Q: What does ωB97M-V//ωB97X-D3(BJ) give for the gas-phase dissociation Sb(OH)(OiPr)2⁻ → Sb(OiPr)2 + OH⁻ (remark: not checked against measurements)?
A: The ΔE$_{diss}$(0 K) is 2.49 eV.

Task: estimate the ωB97M-V//ωB97X-D3(BJ) result for the gas-phase dissociation Hf(iPr)(NMe2)3⁺ → Hf(iPr)(NMe2)2⁺ (rearranged) + NMe2 (remark: not checked against measurements).
Answer: ΔE$_{diss}$(0 K) 2.59 eV

Q: What does ωB97M-V//ωB97X-D3(BJ) give for the gas-phase dissociation Ta(CH2SiMe3)Cl4⁺ → Ta(CH2SiMe3)Cl3⁺ + Cl (remark: not checked against measurements; the ion is at best metastable)?
A: The ΔE$_{diss}$(0 K) is 1.21 eV.

Q: What does ωB97M-V//ωB97X-D3(BJ) give for the gas-phase dissociation MnCp(CO)2(NCMe)⁺ → MnCp(CO)2⁺ + MeCN (NCMe: acetonitrile) (remark: not checked against measurements; the double hybrid and the other functionals disagree; a ground state's spin is unsure)?
A: The ΔE$_{diss}$(0 K) is 1.65 eV.

Q: What does ωB97M-V//ωB97X-D3(BJ) give for the gas-phase dissociation Mn(EtCp)(OH)⁺ → Mn(OH) + EtCp⁺ (remark: not checked against measurements; a ground state's spin is unsure)?
A: The ΔE$_{diss}$(0 K) is 3.78 eV.

Task: estimate the ωB97M-V//ωB97X-D3(BJ) result for the gas-phase dissociation Se(NH2)(NHtBu)⁺ → Se(NH2)⁺ + NHtBu (remark: not checked against measurements; spin-contaminated; the ion is at best metastable).
Answer: ΔE$_{diss}$(0 K) 3.28 eV

Task: estimate the ωB97M-V//ωB97X-D3(BJ) result for the gas-phase dissociation Hf(OMe)4(NMe3)⁺ (in loosely held pieces) → Hf(OMe)4⁺ + NMe3 (remark: not checked against measurements).
Answer: ΔE$_{diss}$(0 K) 2.17 eV

Task: estimate the ωB97M-V//ωB97X-D3(BJ) result for the gas-phase dissociation TePhCl⁺ → TePh⁺ + Cl (remark: not checked against measurements).
Answer: ΔE$_{diss}$(0 K) 2.59 eV

Task: estimate the ωB97M-V//ωB97X-D3(BJ) result for the gas-phase dissociation WOCl4(thf)⁻ → WOCl3(thf)⁻ + Cl (thf: tetrahydrofuran) (remark: not checked against measurements; far from the other functionals; a ground state's spin is unsure).
Answer: ΔE$_{diss}$(0 K) 4.18 eV

Task: estimate the ωB97M-V//ωB97X-D3(BJ) result for the gas-phase dissociation Zr(OMe)4(OMe2)⁺ → Zr(OMe)4⁺ + Me2O (remark: not checked against measurements).
Answer: ΔE$_{diss}$(0 K) 1.38 eV

Task: estimate the ωB97M-V//ωB97X-D3(BJ) result for the gas-phase dissociation AlMe2(PH3)⁻ (in loosely held pieces) → AlMe2⁻ + PH3 (remark: not checked against measurements).
Answer: ΔE$_{diss}$(0 K) 0.12 eV

Q: What does ωB97M-V//ωB97X-D3(BJ) give for the gas-phase dissociation RhCp(vtms)(CO)⁺ → Rh(vtms)(CO)⁺ (rearranged) + Cp (vtms: vinyltrimethylsilane) (remark: not checked against measurements)?
A: The ΔE$_{diss}$(0 K) is 3.13 eV.

Task: estimate the ωB97M-V//ωB97X-D3(BJ) result for the gas-phase reaction ScCl$_2$(NiPr$_2$)⁻ → ScCl(NiPr$_2$) + Cl⁻ (remark: not checked against measurements).
Answer: ΔE$_{diss}$(0 K) 2.79 eV

Task: estimate the ωB97M-V//ωB97X-D3(BJ) result for the gas-phase dissociation Ge(OH)(iPr-amd)⁺ → Ge(OH) + iPr-amd⁺ (rearranged) (iPr-amd: N,N'-diisopropylacetamidinato) (remark: not checked against measurements).
Answer: ΔE$_{diss}$(0 K) 1.88 eV

Task: estimate the ωB97M-V//ωB97X-D3(BJ) result for the gas-phase dissociation MoO(NMe2)⁺ → MoO + NMe2⁺ (rearranged) (remark: not checked against measurements).
Answer: ΔE$_{diss}$(0 K) 2.21 eV

Task: estimate the ωB97M-V//ωB97X-D3(BJ) result for the gas-phase dissociation MgCp(NHtBu)⁻ → MgCp + NHtBu⁻ (remark: not checked against measurements; the ion is at best metastable).
Answer: ΔE$_{diss}$(0 K) 2.51 eV

Q: What does ωB97M-V//ωB97X-D3(BJ) give for the gas-phase dissociation YPhCl2⁺ (rearranged) → YPhCl + Cl⁺ (remark: not checked against measurements)?
A: The ΔE$_{diss}$(0 K) is 10.62 eV.

Q: What does ωB97M-V//ωB97X-D3(BJ) give for the dissociation of Cr(CO)$_4$(PF$_3$)⁺ into Cr(CO)$_3$(PF$_3$)⁺ and CO in the gas phase (remark: not checked against measurements; far from the other functionals; a ground state's spin is unsure)?
A: The ΔE$_{diss}$(0 K) is 0.35 eV.

Task: estimate the ωB97M-V//ωB97X-D3(BJ) result for the gas-phase dissociation of the loosely bound Cr(CO)$_5$(PH$_3$)⁻ complex into Cr(CO)$_4$(PH$_3$)⁻ and CO (remark: not checked against measurements).
Answer: ΔE$_{diss}$(0 K) 0.79 eV

Task: estimate the ωB97M-V//ωB97X-D3(BJ) result for the gas-phase dissociation CrO2H(NMe2)⁻ → CrO2(NMe2)⁻ + H (remark: not checked against measurements; unsure, as CCSD(T) disagrees; the double hybrid and the other functionals disagree).
Answer: ΔE$_{diss}$(0 K) 2.30 eV

Task: estimate the ωB97M-V//ωB97X-D3(BJ) result for the gas-phase dissociation Mg(OH)(hfac)⁺ → Mg(hfac) + OH⁺ (hfac: hexafluoroacetylacetonato) (remark: not checked against measurements).
Answer: ΔE$_{diss}$(0 K) 8.04 eV

Q: What does ωB97M-V//ωB97X-D3(BJ) give for the gas-phase dissociation Cu(thd)2⁻ → Cu(thd) + thd⁻ (thd: 2,2,6,6-tetramethyl-3,5-heptanedionato) (remark: not checked against measurements)?
A: The ΔE$_{diss}$(0 K) is 1.79 eV.

Task: estimate the ωB97M-V//ωB97X-D3(BJ) result for the gas-phase dissociation IrCp(CO)(thf)⁺ → Ir(CO)(thf) + Cp⁺ (thf: tetrahydrofuran) (remark: not checked against measurements).
Answer: ΔE$_{diss}$(0 K) 5.38 eV

Task: estimate the ωB97M-V//ωB97X-D3(BJ) result for formation of the Cl⁺ fragment ion from gaseous ScCl$_2$(NiPr$_2$)⁺ by neutral loss of ScCl(NiPr$_2$) (remark: not checked against measurements).
Answer: ΔE$_{diss}$(0 K) 10.61 eV

Task: estimate the ωB97M-V//ωB97X-D3(BJ) result for the gas-phase dissociation V(NtBu)Cl3⁺ → V(NtBu)Cl2⁺ + Cl (remark: not checked against measurements; the ion is at best metastable).
Answer: ΔE$_{diss}$(0 K) 2.26 eV

Task: estimate the ωB97M-V//ωB97X-D3(BJ) result for the gas-phase dissociation Hf(NHtBu)(OMe)3⁻ → Hf(NHtBu)(OMe)2 + OCH3⁻ (remark: not checked against measurements; the ion is at best metastable).
Answer: ΔE$_{diss}$(0 K) 2.99 eV

Q: What does ωB97M-V//ωB97X-D3(BJ) give for the gas-phase dissociation Sc(OH)(OiPr)2⁺ → Sc(OiPr)2 + OH⁺ (remark: not checked against measurements)?
A: The ΔE$_{diss}$(0 K) is 9.65 eV.

Task: estimate the ωB97M-V//ωB97X-D3(BJ) result for the gas-phase dissociation RuH(hfac)(CO)2⁺ → RuH(hfac)(CO)⁺ + CO (hfac: hexafluoroacetylacetonato) (remark: not checked against measurements; far from the other functionals).
Answer: ΔE$_{diss}$(0 K) 1.72 eV

Task: estimate the ωB97M-V//ωB97X-D3(BJ) result for the gas-phase dissociation InCl2(hfac)⁻ → InCl2 + hfac⁻ (hfac: hexafluoroacetylacetonato) (remark: not checked against measurements).
Answer: ΔE$_{diss}$(0 K) 2.39 eV

Q: What does ωB97M-V//ωB97X-D3(BJ) give for the gas-phase dissociation YCl3(PMe3)⁺ → YCl3⁺ + PMe3 (remark: not checked against measurements)?
A: The ΔE$_{diss}$(0 K) is 3.39 eV.

Task: estimate the ωB97M-V//ωB97X-D3(BJ) result for the gas-phase dissociation MgCp(OSiMe3)⁻ → Mg(OSiMe3)⁻ + Cp (remark: not checked against measurements).
Answer: ΔE$_{diss}$(0 K) 2.23 eV

Q: What does ωB97M-V//ωB97X-D3(BJ) give for the gas-phase dissociation BMe3(thf)⁺ → BMe3⁺ + THF (thf: tetrahydrofuran) (remark: not checked against measurements)?
A: The ΔE$_{diss}$(0 K) is 2.12 eV.